Crystal & Space group & Case & Method & Remark & Electron effective mass [m_0] \\
\hline
Hg2AlIn3Se8 & C2 & - & DFT (PBEsol) & - & 0.09 \\
YSc2F9 & P-3m1 & - & LDA (VWN) & doubtful & 1.97 \\
alpha-quartz GeO2 & P3_221 & - & rSCAN & - & 0.41 \\
CaCd3C4O12 & P-1 & - & DFT (PBE) & - & 0.71 \\
ordered K0.5Rb1.5FCl & Pm & - & DFT (PBEsol) & - & 0.50 \\
ZrSnS4 & P2/m & - & r2SCAN+D3(BJ) & doubtful: the gap is so narrow that the bands may be inverted & 0.42 \\
Tl3VSeS3 & R3m & - & TPSS & doubtful & 1.19 \\
ordered As2Se0.5S2.5 & - & 2D sheet & DFT (PBEsol) & - & 0.80 \\
orthorhombic SnSe & Pnma & - & rev-vdW-DF2 & doubtful: differences from other cells or methods may come from unequal k-meshes, smearings or other settings & 0.15 \\
Be2Zn3O5 & Imm2 & - & DFT (PBEsol) & - & 0.31 \\
BiBr3 & C2/m & - & rev-vdW-DF2 & - & 0.60 \\
ordered AlSb0.25P0.25As0.5 & Pm & - & PBE+D3 & doubtful & 0.23 \\
In6Se3TeS2 & Cm & - & r2SCAN+rVV10 & - & 0.13 \\
Cd4S3Te & Pmm2 & - & WC & - & 0.09 \\
NbOBrI & C2 & - & PBE+D3(BJ) & - & 0.84 \\
HfZr3Se2S6 & C2 & - & GFN1-xTB (tight binding) & doubtful & 1.46 \\
MnBi2S2Te2 & R3m & - & DFT-LDA & doubtful & 0.51 \\
ordered PbSe0.5S0.5 & - & 2D sheet & DFT (PBEsol) & - & 0.13 \\
rhombohedral LaAlO3 & - & - & PW91 & - & 0.89 \\
Li8SiGeO8 & Amm2 & - & DFT (PBEsol) & - & 0.63 \\
ordered Sn0.5Ge0.5S & Pmc2_1 & 2D sheet, 4 ML & r2SCAN meta-GGA & - & 0.61 \\
ordered Bi2Te1.5S0.5Se & Pm & - & optB88-vdW & - & 0.13 \\
KNaBiNbO6 & F-43m & - & r2SCAN meta-GGA & - & 0.26 \\
HfZr3O8 & P1 & - & DFT (PBEsol) & - & 2.35 \\